SevenNet-l3i5 (machine-learned potential) run on orthorhombic V₅Al in Cmmm, fixed Nb₅Al cell finished: lowest ω_opt(Γ) (< 0 if imaginary) = -91.28 cm⁻¹
HISS run on orthorhombic YRhIn₂ in Cmcm finished: lowest ω_opt(Γ) (< 0 if imaginary) = 85.06 cm⁻¹
HSE06+D3 run on hexagonal YHBr₂ in P6₃/mmc, (0001)-plane biaxial strain: +2.4% finished: lowest ω_opt(Γ) (< 0 if imaginary) = 12.89 cm⁻¹
PBEsol run on SrAlF6 in Fm-3m, +3.6% biaxial strain in the (001) plane, other dimensions held finished: lowest ω_opt(Γ) (< 0 if imaginary) = 65.43 cm⁻¹